Calculated properties

crystal & symmetry & case & functional & Seebeck coefficient at 600 K (doping 1e+18 per cm³) [μV/K] & Seebeck coefficient at 600 K (doping 1e+19 per cm³) [μV/K] & Seebeck coefficient at 600 K (doping 1e+20 per cm³) [μV/K] & Seebeck coefficient at 600 K (doping 1e+21 per cm³) [μV/K] \\
\hline
HfPdSi & Pnma & electrons & HSE06 + spin-orbit coupling & -2 & -3 & -21 & -45 \\